DFT results

r2SCAN, by a search for non-collinear orders gives CuFeSc2O5 (P-6m2) a M$_{tot}$ (noncollinear) of 0.00 μB per formula unit.

r2SCAN+rVV10 predicts that C1 Cu2 Te3 (No. 12) has a net spin moment of 0.00 Bohr magnetons per atom.